DFT results

HfZrO4 (Pc), N on O's site next to Ta on Hf's site, polar orthorhombic phase, Hf and Zr in alternate (001) planes, charge 0, at a 4-fold site of O, C1 symmetry | r2SCAN | N–Ta bond length at the defect: 1.978 Å | total spin moment m_spin: 0 Bohr magnetons